First-principles data

HSE06 ΔSCF on r2SCAN+rVV10 geometries predicts that an O atom (in C8H19HfN2O2; bonded to C and Hf; one of 2 alike) of the adsorbed product of the step O-Hf(NEtMe)3* + AcOH → O-Hf(NEtMe)2(OAc)* + HNEtMe (earlier: Hf(NEtMe)4 binds at O-H and loses NEtMe as HNEtMe) on SiO₂(101) (α-cristobalite, single SiOH: 4.9 nm⁻²) (coverage 0.61 per nm²) (remark: its lab check passed, but had no case like this; the product may have lower forms) has an O 1s binding energy (referenced to the vacuum level of the adsorbate-free surface, calibrated to one measured line) of 537.68 eV and an O 1s BE shift from the substrate signal of -0.27 eV. PBEsol ΔSCF on r2SCAN+rVV10 geometries gives an O atom (in a molecule with no bond to the surface; bonded to S; one of 2 alike) of intact adsorbed MeSO3H on a-HfO₂ with OH coverage of 6.7 nm⁻² (coverage 0.84 per nm²) (remark: its lab check passed, but had no case like this; one small patch, and a learned potential made the glass; at best metastable, as a reacted form is lower) an O 1s binding energy (referenced to the vacuum level of the adsorbate-free surface, calibrated to one measured line) of 536.79 eV and an O 1s BE shift from the substrate signal of 2.28 eV.